First-principles data

[harmonic transition-state theory on rev-vdW-DF2] transfer of one hydrogen atom from Rh(CH2CHCH2)(CO)2* to the surface, leaving Rh(CH2CHCH)(CO)2*, on RhAl(110) (Al/Rh-terminated, 4.0 preadsorbed C2H5/nm²), 1.01 nm² cell (remark: this method missed its lab check on clean surfaces' barriers; the layer rearranges into a higher form than its reference, and a lower one may exist; the barrier may be too high, as the path starts above the reactants' lowest state; may be too fast, as any rise to the separated fragments isn't counted): base-10 logarithm of the forward reaction rate constant in s⁻¹ at 200 °C = -0.5, base-10 logarithm of the forward reaction rate constant in s⁻¹ at 300 °C = 1.9, base-10 logarithm of the forward reaction rate constant in s⁻¹ at 400 °C = 3.5
[harmonic transition-state theory on optB88-vdW//rev-vdW-DF2] reaction Cu(hfac)(cod)* + O* → Cu(hfac)* + cyclo[CH(O)CH2CH2CHCHCH2CH2CH]* on Cu(111), cod: 1,5-cyclooctadiene, hfac: hexafluoroacetylacetonate (remark: the same calculation in rev-vdW-DF2 missed its lab check on barriers; the saddle is only one stage's, and another may be higher; the barrier may be far too high, as the path may not begin at the reactant's lowest pose; DFT didn't follow the whole path): log10(kf/s⁻¹) at 200 °C, per site at unit coverages = -0.8, log10(kf/s⁻¹) at 300 °C, per site at unit coverages = 1.4, log10(kf/s⁻¹) at 400 °C, per site at unit coverages = 2.9, common logarithm of the rate constant of the back reaction in s⁻¹ per site, at 300 °C and unit coverages = 4.4
[harmonic transition-state theory on rev-vdW-DF2] *HCOOH → *CHOH + *O on CH2CHCH2*-precovered Mo(110), 2.7 CH2CHCH2* nm⁻², 1.12 nm² cell (remark: this method missed its lab check on clean surfaces' barriers): base-10 logarithm of the forward reaction rate constant in s⁻¹ at 200 °C = 8.8, base-10 logarithm of the forward reaction rate constant in s⁻¹ at 300 °C = 9.6, base-10 logarithm of the forward reaction rate constant in s⁻¹ at 400 °C = 10.1
[harmonic transition-state theory on optB88-vdW//rev-vdW-DF2] reaction Ti(N(CH3)2)2Cl2* → Ti(N(CH3)2)2Cl* + Cl* on Si-terminated C49-TiSi2(021) (axes a < c < b) (remark: the same calculation in rev-vdW-DF2 missed its lab check on barriers; no saddle, as the path falls straight to the products): base-10 logarithm of the forward reaction rate constant in s⁻¹ at 200 °C = 10.8, base-10 logarithm of the forward reaction rate constant in s⁻¹ at 300 °C = 11.0, base-10 logarithm of the forward reaction rate constant in s⁻¹ at 400 °C = 11.2, common logarithm of the rate constant of the back reaction in s⁻¹ per site, at 300 °C and unit coverages = 8.0, common logarithm of the reaction probability per molecule striking the surface from the gas at 300 °C = 0.0
[harmonic transition-state theory on RPBE//rev-vdW-DF2] WOCl3–Cl bond-breaking step WOCl4* → WOCl3* + Cl* on Si-terminated t-WSi2(112) with 3.2 N(CH3)2 nm⁻² preadsorbed, 1.24 nm² cell (remark: the layer rearranges into a higher form than its reference, and a lower one may exist; may be too fast, as any rise to the separated fragments isn't counted; the reactant is unbound in this method, so this means little): base-10 logarithm of the forward reaction rate constant in s⁻¹ at 200 °C = 1.9, base-10 logarithm of the forward reaction rate constant in s⁻¹ at 300 °C = 3.8, base-10 logarithm of the forward reaction rate constant in s⁻¹ at 400 °C = 5.1
[harmonic transition-state theory on rev-vdW-DF2] decomposition of Al(C2H5)Cl2* to AlCl2* + C2H5* on D0₂₃-structured (I4/mmm) ZrAl3(110) with Al termination (remark: this method missed its lab check on barriers; no saddle was found on the path): base-10 logarithm of the forward reaction rate constant in s⁻¹ at 200 °C = 9.4, base-10 logarithm of the forward reaction rate constant in s⁻¹ at 300 °C = 10.1, base-10 logarithm of the forward reaction rate constant in s⁻¹ at 400 °C = 10.6, common logarithm of the rate constant of the back reaction in s⁻¹ per site, at 300 °C and unit coverages = 11.9, common logarithm of the reaction probability per molecule striking the surface from the gas at 300 °C = 0.0
[harmonic transition-state theory on rev-vdW-DF2] reaction Ti(CH3)Cl3* → Ti(CH3)Cl2* + Cl* on Al-terminated γ-TiAl(110) precovered with 6.6 C2H5 per nm², 1.37 nm² cell (remark: this method missed its lab check on clean surfaces' barriers; the surface itself rearranges; an adsorbed state may be short-lived; the barrier may be far too high, as the path may not begin at the reactant's lowest pose; the layer rearranges into a higher form than its reference, and a lower one may exist; may include a further rebuilding of the surface; the barrier may be far too high, as the top wasn't joined to the reactant; no saddle, as the path falls straight to the products; may be too fast, as any rise to the separated fragments isn't counted): base-10 logarithm of the forward reaction rate constant in s⁻¹ at 200 °C = -8.7, base-10 logarithm of the forward reaction rate constant in s⁻¹ at 300 °C = -5.6, base-10 logarithm of the forward reaction rate constant in s⁻¹ at 400 °C = -3.4
[harmonic transition-state theory on RPBE//rev-vdW-DF2] Ni(CH2CHCH2)2* → Ni(CH2CHCH2)(CH2CHCH)* + H* on Cl-precovered Ni/Si-terminated NiSi(111) (5.2 Cl/nm²), 1.16 nm² cell (remark: the layer rearranges into a higher form than its reference, and a lower one may exist; the barrier may be too high, as the path starts above the reactants' lowest state; the search may have missed a lower arrangement of the layer; may be too fast, as any rise to the separated fragments isn't counted; the reactant is unbound in this method, so this means little): base-10 logarithm of the forward reaction rate constant in s⁻¹ at 200 °C = -0.1, base-10 logarithm of the forward reaction rate constant in s⁻¹ at 300 °C = 2.1, base-10 logarithm of the forward reaction rate constant in s⁻¹ at 400 °C = 3.6
[harmonic transition-state theory on rev-vdW-DF2] reaction Al(CH3CH(CH2)CH3)2(iPr-amd)* → Al(CH3CH(CH2)CH3)(iPr-amd)* + CH3CH(CH2)CH3* on Al/Cu-terminated η2-CuAl(001) (axes b < c < a), iPr-amd: N,N'-diisopropylacetamidinate (remark: this method missed its lab check on barriers): base-10 logarithm of the forward reaction rate constant in s⁻¹ at 200 °C = 10.8, base-10 logarithm of the forward reaction rate constant in s⁻¹ at 300 °C = 11.4, base-10 logarithm of the forward reaction rate constant in s⁻¹ at 400 °C = 11.7, common logarithm of the rate constant of the back reaction in s⁻¹ per site, at 300 °C and unit coverages = 1.0, common logarithm of the reaction probability per molecule striking the surface from the gas at 300 °C = 0.0
[harmonic transition-state theory on optB88-vdW//rev-vdW-DF2] *HCOOH → *COOH + *H on PF3*-precovered Ru(0001), 2.9 PF3* nm⁻², 1.02 nm² cell (remark: the same calculation in rev-vdW-DF2 missed its lab check on clean surfaces' barriers): base-10 logarithm of the forward reaction rate constant in s⁻¹ at 200 °C = 8.4, base-10 logarithm of the forward reaction rate constant in s⁻¹ at 300 °C = 9.1, base-10 logarithm of the forward reaction rate constant in s⁻¹ at 400 °C = 9.6, common logarithm of the rate constant of the back reaction in s⁻¹ per site, at 300 °C and unit coverages = 4.2
[harmonic transition-state theory on optB88-vdW//rev-vdW-DF2] surface step Ni(acac)2* + O* → Ni(acac)* + CH3C(O)2CHC(CH3)O* on the nickel (111) surface, acac: acetylacetonate (remark: the same calculation in rev-vdW-DF2 missed its lab check on barriers): log10(kf/s⁻¹) at 200 °C, per site at unit coverages = -3.7, log10(kf/s⁻¹) at 300 °C, per site at unit coverages = -0.5, log10(kf/s⁻¹) at 400 °C, per site at unit coverages = 1.7, common logarithm of the rate constant of the back reaction in s⁻¹ per site, at 300 °C and unit coverages = 9.5
[harmonic transition-state theory on rev-vdW-DF2] the reaction Al(C2H5)3* → Al(C2H5)2* + C2H5* on Al/Ir-terminated IrAl(110) precovered with 15.6 Ir per nm², 1.02 nm² cell (remark: this method missed its lab check on clean surfaces' barriers; a bond is so stretched that an adsorbate may be little more than its pieces; an adsorbed state may be short-lived; it may split as it lands; no saddle, as the path falls straight to the products; may be too fast, as any rise to the separated fragments isn't counted): base-10 logarithm of the forward reaction rate constant in s⁻¹ at 200 °C = 11.4, base-10 logarithm of the forward reaction rate constant in s⁻¹ at 300 °C = 11.5, base-10 logarithm of the forward reaction rate constant in s⁻¹ at 400 °C = 11.5
[harmonic transition-state theory on RPBE//rev-vdW-DF2] reaction Hf(MeCp)(NH3)* → Hf(MeCp)(NH2)* + H* on Hf/N-terminated HfN(100) (remark: the barrier may be too low, as DFT didn't follow the whole path): base-10 logarithm of the forward reaction rate constant in s⁻¹ at 200 °C = 8.8, base-10 logarithm of the forward reaction rate constant in s⁻¹ at 300 °C = 9.3, base-10 logarithm of the forward reaction rate constant in s⁻¹ at 400 °C = 9.7, common logarithm of the rate constant of the back reaction in s⁻¹ per site, at 300 °C and unit coverages = -8.2
[harmonic transition-state theory on r²SCAN+rVV10//rev-vdW-DF2] reaction Ta((CH3)3CN)(HN(CH3)2)(N(CH3)2)N* → Ta((CH3)3CN)(N(CH3)2)N* + HN(CH3)2* on N-terminated ε-TaN(10-11) (remark: the same calculation in rev-vdW-DF2 missed its lab check on barriers): base-10 logarithm of the forward reaction rate constant in s⁻¹ at 200 °C = 5.6, base-10 logarithm of the forward reaction rate constant in s⁻¹ at 300 °C = 7.3, base-10 logarithm of the forward reaction rate constant in s⁻¹ at 400 °C = 8.6, common logarithm of the rate constant of the back reaction in s⁻¹ per site, at 300 °C and unit coverages = -2.0
[harmonic transition-state theory on r²SCAN+rVV10//rev-vdW-DF2] the reaction cyclo[CH2CH2CH2CHCH2CH2CHCH]* → cod* + H* on Ir(100), cod: 1,5-cyclooctadiene (remark: the same calculation in rev-vdW-DF2 missed its lab check on barriers): base-10 logarithm of the forward reaction rate constant in s⁻¹ at 200 °C = 9.7, base-10 logarithm of the forward reaction rate constant in s⁻¹ at 300 °C = 10.3, base-10 logarithm of the forward reaction rate constant in s⁻¹ at 400 °C = 10.8, common logarithm of the rate constant of the back reaction in s⁻¹ per site, at 300 °C and unit coverages = 3.3
[harmonic transition-state theory on RPBE//rev-vdW-DF2] N2H4* decomposition to 2 NH2* on the (111) surface of rhodium already carrying 1.3 cyclopentadienyl (Cp) groups per square nanometer, 1.57 nm² cell: base-10 logarithm of the forward reaction rate constant in s⁻¹ at 200 °C = 10.8, base-10 logarithm of the forward reaction rate constant in s⁻¹ at 300 °C = 11.3, base-10 logarithm of the forward reaction rate constant in s⁻¹ at 400 °C = 11.6, common logarithm of the rate constant of the back reaction in s⁻¹ per site, at 300 °C and unit coverages = -0.7
[harmonic transition-state theory on RPBE//rev-vdW-DF2] CH3Cl(ads) → CH3(ads) + Cl(ads) on Al-terminated Ni2Al3(10-11): base-10 logarithm of the forward reaction rate constant in s⁻¹ at 200 °C = 11.2, base-10 logarithm of the forward reaction rate constant in s⁻¹ at 300 °C = 11.5, base-10 logarithm of the forward reaction rate constant in s⁻¹ at 400 °C = 11.8, common logarithm of the rate constant of the back reaction in s⁻¹ per site, at 300 °C and unit coverages = -11.2, common logarithm of the reaction probability per molecule striking the surface from the gas at 300 °C = -3.2
[harmonic transition-state theory on optB88-vdW//rev-vdW-DF2] reaction Cu(hfac)2* → Cu(CF3C(O)CC(CF3)O)(hfac)* + H* on Al-terminated θ-CuAl2(001) precovered with 2.7 C2H5 per nm², 1.83 nm² cell, hfac: hexafluoroacetylacetonate (remark: the same calculation in rev-vdW-DF2 missed its lab check on clean surfaces' barriers; the surface itself rearranges; it may split as it lands; a lower path, on which other bonds change too, may exist; may be too fast, as any rise to the separated fragments isn't counted; further bonds break past the saddle): base-10 logarithm of the forward reaction rate constant in s⁻¹ at 200 °C = -15.3, base-10 logarithm of the forward reaction rate constant in s⁻¹ at 300 °C = -10.3, base-10 logarithm of the forward reaction rate constant in s⁻¹ at 400 °C = -6.8
[harmonic transition-state theory on r²SCAN+rVV10//rev-vdW-DF2] H transfer from adsorbed SiH2Br2 to the Mo/Si-terminated tetragonal MoSi2(110) surface to give SiHBr2* and H* (remark: the same calculation in rev-vdW-DF2 missed its lab check on barriers; it probably has a faster way to split; no saddle was found on the path): base-10 logarithm of the forward reaction rate constant in s⁻¹ at 200 °C = 13.0, base-10 logarithm of the forward reaction rate constant in s⁻¹ at 300 °C = 13.1, base-10 logarithm of the forward reaction rate constant in s⁻¹ at 400 °C = 13.1, common logarithm of the rate constant of the back reaction in s⁻¹ per site, at 300 °C and unit coverages = 12.4, common logarithm of the reaction probability per molecule striking the surface from the gas at 300 °C = 0.0
[harmonic transition-state theory on rev-vdW-DF2] the reaction ZrI* + H* → Zr* + HI* on Si-terminated ZrSi2(021) (axes c < a < b) (remark: this method missed its lab check on barriers; the path's real top is probably higher; probably too high; only an estimate, as no saddle converged): log10(kf/s⁻¹) at 200 °C, per site at unit coverages = -13.0, log10(kf/s⁻¹) at 300 °C, per site at unit coverages = -8.2, log10(kf/s⁻¹) at 400 °C, per site at unit coverages = -4.8, common logarithm of the rate constant of the back reaction in s⁻¹ per site, at 300 °C and unit coverages = 12.2
[harmonic transition-state theory on RPBE//rev-vdW-DF2] CH2CHC(ads) → CHCHC(ads) + H(ads) on Si-terminated Mo5Si3(110): base-10 logarithm of the forward reaction rate constant in s⁻¹ at 200 °C = -0.6, base-10 logarithm of the forward reaction rate constant in s⁻¹ at 300 °C = 1.8, base-10 logarithm of the forward reaction rate constant in s⁻¹ at 400 °C = 3.5, common logarithm of the rate constant of the back reaction in s⁻¹ per site, at 300 °C and unit coverages = 3.5
[harmonic transition-state theory on RPBE//rev-vdW-DF2] CH3CH(CH3)NCHCH3(ads) → CH3CH(CH3)NCCH3(ads) + H(ads) on Al-terminated NiAl(100): base-10 logarithm of the forward reaction rate constant in s⁻¹ at 200 °C = 10.1, base-10 logarithm of the forward reaction rate constant in s⁻¹ at 300 °C = 10.6, base-10 logarithm of the forward reaction rate constant in s⁻¹ at 400 °C = 11.1, common logarithm of the rate constant of the back reaction in s⁻¹ per site, at 300 °C and unit coverages = 8.1, common logarithm of the reaction probability per molecule striking the surface from the gas at 300 °C = 0.0
[harmonic transition-state theory on r²SCAN+rVV10//rev-vdW-DF2] reaction HF* → F* + H* on Al-terminated RuAl(100) precovered with 14.9 F per nm², 1.07 nm² cell (remark: the same calculation in rev-vdW-DF2 missed its lab check on clean surfaces' barriers; the surface itself rearranges; the layer rearranges into a higher form than its reference, and a lower one may exist): base-10 logarithm of the forward reaction rate constant in s⁻¹ at 200 °C = 6.3, base-10 logarithm of the forward reaction rate constant in s⁻¹ at 300 °C = 7.2, base-10 logarithm of the forward reaction rate constant in s⁻¹ at 400 °C = 7.8, common logarithm of the rate constant of the back reaction in s⁻¹ per site, at 300 °C and unit coverages = -2.2, log10 of the reactive sticking probability at 300 °C, assuming no blocking by the layer = -4.3
[harmonic transition-state theory on optB88-vdW//rev-vdW-DF2] reaction IrCl(CO)3* → IrCl(CO)2* + CO* on Si-terminated IrSi(011) (axes b < a < c) precovered with 10.2 H per nm², 1.57 nm² cell (remark: the same calculation in rev-vdW-DF2 missed its lab check on clean surfaces' barriers; the layer rearranges into a higher form than its reference, and a lower one may exist; may be too fast, as any rise to the separated fragments isn't counted): base-10 logarithm of the forward reaction rate constant in s⁻¹ at 200 °C = 12.3, base-10 logarithm of the forward reaction rate constant in s⁻¹ at 300 °C = 12.4, base-10 logarithm of the forward reaction rate constant in s⁻¹ at 400 °C = 12.4, log10 of the reactive sticking probability at 300 °C, assuming no blocking by the layer = 0.0
[harmonic transition-state theory on rev-vdW-DF2] elementary step Ti(CH3)Cl3* + AlCl2* → Ti(CH3)Cl2* + AlCl3* on Al-terminated Al3Ti(110) (remark: this method missed its lab check on barriers): log10(kf/s⁻¹) at 200 °C, per site at unit coverages = 8.7, log10(kf/s⁻¹) at 300 °C, per site at unit coverages = 9.4, log10(kf/s⁻¹) at 400 °C, per site at unit coverages = 9.8, common logarithm of the rate constant of the back reaction in s⁻¹ per site, at 300 °C and unit coverages = 10.8
[harmonic transition-state theory on r²SCAN+rVV10//rev-vdW-DF2] CH3CH(CH2)OH* → CH3C(CH2)OH* + H* on Pt(111) (remark: the same calculation in rev-vdW-DF2 missed its lab check on barriers): base-10 logarithm of the forward reaction rate constant in s⁻¹ at 200 °C = 11.1, base-10 logarithm of the forward reaction rate constant in s⁻¹ at 300 °C = 11.5, base-10 logarithm of the forward reaction rate constant in s⁻¹ at 400 °C = 11.8, common logarithm of the rate constant of the back reaction in s⁻¹ per site, at 300 °C and unit coverages = 6.0
[harmonic transition-state theory on optB88-vdW//rev-vdW-DF2] reaction CoCl2* + Al* → AlCl* + CoCl* on Al/Co-terminated CoAl(110) precovered with 14.3 Al per nm², 0.91 nm² cell (remark: the same calculation in rev-vdW-DF2 missed its lab check on clean surfaces' barriers; an adsorbed state may be short-lived; it may split as it lands; the barrier may be too low, as DFT didn't follow the whole path; DFT didn't follow the whole path; may be too fast, as any rise to the separated fragments isn't counted): log10(kf/s⁻¹) at 200 °C, per site at unit coverages = 13.0, log10(kf/s⁻¹) at 300 °C, per site at unit coverages = 13.1, log10(kf/s⁻¹) at 400 °C, per site at unit coverages = 13.1
[harmonic transition-state theory on rev-vdW-DF2] Si3H8* + Cl* → SiH3SiH2SiH2* + HCl* at the Si-terminated (111) facet of NiSi2 with 8.7 Cl per nm² already preadsorbed, 1.15 nm² cell (remark: this method missed its lab check on clean surfaces' barriers; the surface itself rearranges; the layer rearranges into a higher form than its reference, and a lower one may exist; the barrier may be too high, as the path starts above the reactants' lowest state; only an estimate, as no saddle converged): log10(kf/s⁻¹) at 200 °C, per site at unit coverages = -13.4, log10(kf/s⁻¹) at 300 °C, per site at unit coverages = -9.0, log10(kf/s⁻¹) at 400 °C, per site at unit coverages = -5.9, common logarithm of the rate constant of the back reaction in s⁻¹ per site, at 300 °C and unit coverages = -4.2
[harmonic transition-state theory on r²SCAN+rVV10//rev-vdW-DF2] the reaction SiCl4* → SiCl3* + Cl* on Si-terminated NbSi2(10-12) precovered with 6.5 Br per nm², 1.53 nm² cell (remark: the same calculation in rev-vdW-DF2 missed its lab check on clean surfaces' barriers; the surface itself rearranges; the layer rearranges into a higher form than its reference, and a lower one may exist; DFT didn't follow the whole path; may be too fast, as any rise to the separated fragments isn't counted): base-10 logarithm of the forward reaction rate constant in s⁻¹ at 200 °C = -21.2, base-10 logarithm of the forward reaction rate constant in s⁻¹ at 300 °C = -15.4, base-10 logarithm of the forward reaction rate constant in s⁻¹ at 400 °C = -11.3, log10 of the reactive sticking probability at 300 °C, assuming no blocking by the layer = -28.2
[harmonic transition-state theory on rev-vdW-DF2] reaction TiCpCl3* + H* → TiCpCl2* + HCl* on N/Ti-terminated TiN(100) (remark: this method missed its lab check on barriers; an adsorbed state has a lower form, perhaps behind a barrier; only an estimate, as no saddle converged; a reactant or product has no intact minimum): log10(kf/s⁻¹) at 200 °C, per site at unit coverages = 4.3, log10(kf/s⁻¹) at 300 °C, per site at unit coverages = 5.7, log10(kf/s⁻¹) at 400 °C, per site at unit coverages = 6.6